DFT results

formula & system & theory & remark & result \\
\hline
Si-O bond cleavage in Si(OH)$_2$F-OH by H$_2$PO$_4$⁻ in aqueous solution & 3 further explicit waters, etchant at 1 mol/L, an alternative to the lowest path found, associative path & ωB97M-V/SMD//B3LYP-D4 & this method missed its lab check & Gibbs energy barrier at 25 °C (largest rise from the reactants or any minimum reached first) 34.2 kJ/mol \\
the aqueous oxidation of the Si-Si bond of Si(OH)3-SiH2BH3⁻ (a cluster model of boron-doped silicon) by HO2⁻ & 3 further explicit waters, etchant at 1 mol/L, multistep oxidation & r²SCAN-D4/SMD//B3LYP-D4 & this method missed its lab check; continuum solvation is poor at so high a charge & Gibbs energy barrier at 25 °C (largest rise from the reactants or any minimum reached first) 53.7 kJ/mol; log10 of the Eyring rate per bond in s⁻¹ (25 °C, 1 mol/L of etchant) 3.4 \\
reaction SiF$_3$-OTi(OH)$_3$ + HF + H$_3$O⁺ (aqueous Si–O cleavage, Ti silicate cluster model) & 3 further explicit waters, etchant at 1 mol/L, its parts already together, an alternative to the lowest path found, associative path & r²SCAN-D4/SMD//B3LYP-D4 & this method missed its lab check; the metal has fewer neighbors than in many solids, so may react far more easily than its film; the metal may hold too few waters; forms with a further bridge, which can be much lower, were left out & Gibbs energy barrier at 25 °C (largest rise from the reactants or any minimum reached first) 43.4 kJ/mol \\
the aqueous cleavage of the Si-O bond of Si(OH)3-OSiH3 (a cluster model of SiO2) by H3PO4 & 1 further explicit water, etchant at 1 mol/L, associative path & LC-ωPBE-D3(BJ)/SMD//B3LYP-D4 & this method missed its lab check & Gibbs energy barrier at 25 °C (largest rise from the reactants or any minimum reached first) 72.9 kJ/mol; log10 of the Eyring rate per bond in s⁻¹ (25 °C, 1 mol/L of etchant) 0.0 \\
Ge-O bond breaking in the cluster Ge(GeH$_3$)(OH)$_2$-OGeH$_3$, modelling the native oxide of germanium, by HCl in aqueous solution & 3 further explicit waters, etchant at 1 mol/L, its parts already together, associative path & ωB97M-V/SMD//B3LYP-D4 & this method missed its lab check & Gibbs energy barrier at 25 °C (largest rise from the reactants or any minimum reached first) 17.5 kJ/mol; log10 of the Eyring rate per bond in s⁻¹ (25 °C, 1 mol/L of preassociated etchant) 9.7 \\
OH⁻-mediated Zn–Te bond scission in the ZnTe model cluster Zn(OH)(H$_2$O)$_2$-TeH in water & 3 further explicit waters, etchant at 1 mol/L, hydrolysis & PBE0-D3(BJ)/SMD//B3LYP-D4 & this method missed its lab check; the metal has fewer neighbors than in many solids, so may react far more easily than its film; the metal may hold too few waters; ωB97M-V's barriers on metals are below measured ones & Gibbs energy barrier at 25 °C (largest rise from the reactants or any minimum reached first) 44.4 kJ/mol; log10 of the Eyring rate per bond in s⁻¹ (25 °C, 1 mol/L of etchant) 5.0 \\
Si(OH)3-NHSi(OH)3 + H2O reaction in aqueous solution (Si–N cleavage, silicon nitride cluster model) & 3 further explicit waters, in pure water, a second alternative to the lowest path found, associative path & r²SCAN-D4/SMD//B3LYP-D4 & this method missed its lab check; ωB97M-V's Si-N barriers are far below those from measured etch rates & Gibbs energy barrier at 25 °C (largest rise from the reactants or any minimum reached first) 55.9 kJ/mol \\
the aqueous cleavage of the In-O bond of In(OH)2(H2O)-OSi(OH)3 (a cluster model of a silicate of In) by H3PO4 & 3 further explicit waters, etchant at 1 mol/L, a path on which the metal first binds the new group & PBE0-D3(BJ)/SMD//B3LYP-D4 & this method missed its lab check; the metal has fewer neighbors than in many solids, so may react far more easily than its film; the metal may hold too few waters; ωB97M-V's barriers on metals are below measured ones; forms with a further bridge, which can be much lower, were left out & Gibbs energy barrier at 25 °C (largest rise from the reactants or any minimum reached first) 52.9 kJ/mol; log10 of the Eyring rate per bond in s⁻¹ (25 °C, 1 mol/L of etchant) 3.5 \\